First-principles data

Crystal, Symmetry, Theory, Averaged Lu self-IFC [N/m], Averaged Mo self-IFC [N/m], Averaged O self-IFC [N/m]
monoclinic MoLuO4, C2/c, r²SCAN+U, 215, 550, 224